At the MACE-MPA-0 (machine-learned potential) level, the (11-20) surface of wurtzite BeO in P63mc (13.5 Å film) shows a specific surface energy of 1.49 J/m².